At the r²SCAN+rVV10 level, vacancy-compensated Na-doped Pca2₁ HfO<sub>2</sub>, Na on 6.25% of cation sites and vacancies on 4.69% of O sites (stress-free, Hf<sub>30</sub>Na<sub>2</sub>O<sub>61</sub> SQS supercell, one configuration) shows an effective coordination number around Na of 5.2, a mean bond length at Na sites of 2.299 Å, an effective coordination number around Hf of 6.5, a mean bond length at Hf sites of 2.120 Å, an effective coordination number around O of 3.3 and a mean bond length at O sites of 2.125 Å.